First-principles data

Task: estimate the r²SCAN with spin–orbit coupling result for conduction electrons in MgGe2Se3 [Immm, No. 71] (remark: The undoped crystal's own electrons and holes change the coefficient by 10 μV/K or more up to 10¹⁹ per cm³ at 900 K, and the second set's often at heavier doping and lower temperature too. Those values hang on the gap, and on giving electrons and holes the same relaxation time. r2SCAN usually makes a gap too narrow. HSE06 gives these bands a gap of 0.88 eV).
Answer: peak relaxation-time-normalized power factor at 300 K 36 ×10¹⁰ W/(m K² s), peak relaxation-time-normalized power factor at 600 K 110 ×10¹⁰ W/(m K² s) and peak relaxation-time-normalized power factor at 900 K 180 ×10¹⁰ W/(m K² s)